First-principles data

crystal; case; theory; shortest bond length Ir-Ir [Å]; longest bond length Ir-Ir [Å]; bond length Ir-Br (to the adsorbate) [Å]; bond length Ir-Ti (to the adsorbate) [Å]
bare Ir(111); "surface Ir atom (bonded to 9 Ir, and to Br and Ti of the adsorbate; 0.1 Å above the adsorbate-free surface's top heavy atom; one of 3 alike) beside intact adsorbed TiBr4, coverage 0.98 per nm²"; r2SCAN+rVV10; 2.70; 2.78; 2.54; 3.30